Computed values

r2SCAN ΔSCF on r2SCAN+rVV10 geometries run on (0001)-oriented AlN with three-quarters of a monolayer of fluorine atoms, referenced to the topmost aluminum layer, surface Al atom (bonded to 3 N and F; 1.8 Å below the adsorbate-free surface's top heavy atom; one of 2 alike) beside intact adsorbed H2S, surface concentration Γ = 1.00 nm⁻² (remark: its lab check passed, but had no case like this; the slab has an unscreened polarization field; a bond of the surface opens) finished: core-hole screening contribution to the Al 2p3/2 BE shift relative to the substrate signal = 0.29 eV